Calculated properties

We ran r²SCAN+U on PbMnCr$_2$O$_8$ [C2/m, No. 12] and found that its formation energy relative to the convex hull is 44 meV per atom, its crystal density is 4.64 g/cm3 and its ΔE$_f$ with SOC is -1.750 eV per atom.
We ran r²SCAN on ZrCoAl4 [Pmma] and found that its n(Zr 4d) per atom summed over filled states is 3.2, its Zr 4d-band center vs. E$_F$ (occupied states) is -2.29 eV, its n(Co 3d) per atom summed over filled states is 8.1, its Co 3d-band center vs. E$_F$ (occupied states) is -2.18 eV, its n(Al 3p) per atom summed over filled states is 2.2 and its Al 3p-band center vs. E$_F$ (occupied states) is -4.05 eV.
When barium indium thorium bromide (BaIn2ThBr8) [Pmmm, no. 47] is calculated with r²SCAN+rVV10, the n(Ba 5p) per atom summed over filled states is 6.0, the band center ε_5p − E$_{VBM}$ of occupied Ba states is -12.55 eV, the n(In 5s) per atom summed over filled states is 1.9, the band center ε_5s − E$_{VBM}$ of occupied In states is -2.36 eV, the n(In 5p) per atom summed over filled states is 0.8 and the n(Th 6d) per atom summed over filled states is 2.0.
When Ta5Sb4 [I4/m] is calculated with r²SCAN, the second-order elastic constant C$_{11}$ is 157 GPa, the second-order elastic constant C$_{12}$ is 115 GPa, the second-order elastic constant C$_{13}$ is 71.1 GPa, the second-order elastic constant C$_{33}$ is 175 GPa, the second-order elastic constant C$_{44}$ is 86.7 GPa and the second-order elastic constant C$_{66}$ is 84.2 GPa.
We ran r²SCAN + SOC on Ni$_5$PtAl$_2$ [Pbam, No. 55] and found that its orbital magnetic moment of platinum with spins along the a axis is 0.026 Bohr magnetons and its orbital moment μ$_L$ of Pt for b-axis magnetisation is 0.024 Bohr magnetons.
When Na2Sr3PaS6 [C2/m] is calculated with r²SCAN+rVV10 shifted to the HSE06 gap, the refractive index along the b axis at 589 nm is 2.16, the refractive index at 589 nm nearly normal to the bc plane is 2.16 and the refractive index at 3° from [001] at a wavelength of 589 nm is 2.21.
We ran r²SCAN+rVV10 on CsLaHgS3 [Cmcm] and found that its cesium electric field gradient (V$_{zz}$) is 4.08 ×10²¹ V/m², its Cs quadrupolar asymmetry parameter η$_Q$ is 0.04, its abs(C$_Q$) for Cs is 0.338 MHz, its position of the highest-frequency peak in the cesium NQR spectrum is 0.072 MHz, its lanthanum electric field gradient (V$_{zz}$) is -4.29 ×10²¹ V/m² and its La quadrupolar asymmetry parameter η$_Q$ is 0.74.
When MgSb3 [Pmm2] is calculated with r²SCAN+rVV10, the wavelength of the dip in reflectivity is 420 nm and the reflectivity at the dip wavelength is 52 %.
When La2PtSi2 [C2/m] is calculated with r²SCAN, the DOS at the Fermi level (SOC included) is 0.61 per eV per atom and the cohesion energy calculated with SO coupling is 5.44 eV per atom.
We ran r²SCAN on C36 HfFe2 [P63/mmc] and found that its magnitude of m$_s$(Hf) with SOC is 0.57 Bohr magnetons, its magnitude of m$_s$(Fe) with SOC is 2.49 Bohr magnetons and its total spin moment M$_{spin}$ with spin–orbit coupling (SOC) is 3.73 μB per formula unit.
We ran r²SCAN on CeNCl [P4/nmm, No. 129] and found that its chlorine electric field gradient (V$_{zz}$) is -0.83 ×10²¹ V/m², its Cl quadrupolar asymmetry parameter η$_Q$ is 0.00, its abs(C$_Q$) for Cl is 1.63 MHz and its position of the highest-frequency peak in the chlorine NQR spectrum is 0.816 MHz.
We ran r²SCAN on Bi2InRhO6 [P21/c] and found that its Bader partial charge averaged over Bi sites is 1.93 e, its Bader partial charge averaged over In sites is 1.93 e, its Bader partial charge averaged over Rh sites is 1.36 e and its Bader partial charge averaged over O sites is -1.19 e.
When YbNi4Au [F-43m] is calculated with r²SCAN, the interband part of Im ε(ω) at a photon energy of 0.5 eV is 67, the interband part of Im ε(ω) at a photon energy of 0.75 eV is 47, the interband part of Im ε(ω) at a photon energy of 1 eV is 54, the interband part of Im ε(ω) at a photon energy of 1.25 eV is 40, the interband part of Im ε(ω) at a photon energy of 1.5 eV is 35 and the interband part of Im ε(ω) at a photon energy of 2 eV is 22.
When CaMn$_2$B$_6$ [Immm, No. 71] is calculated with r²SCAN, the maximum ρλ over the transport axes is 34.5 ×10⁻¹⁶ Ω m².
When Ca$_2$Co$_3$Ir$_2$B$_4$ [Fmmm, No. 69] is calculated with r²SCAN, the interband part of Im ε(ω) at a photon energy of 0.5 eV is 27, the interband part of Im ε(ω) at a photon energy of 0.75 eV is 28, the interband part of Im ε(ω) at a photon energy of 1 eV is 32, the interband part of Im ε(ω) at a photon energy of 1.25 eV is 29, the interband part of Im ε(ω) at a photon energy of 1.5 eV is 27 and the interband part of Im ε(ω) at a photon energy of 2 eV is 20.
We ran r²SCAN on LaB6 [Pm-3m] and found that its B–B nearest-neighbor distance is 1.66 angstrom and its nearest-neighbour La–B distance is 3.05 angstrom.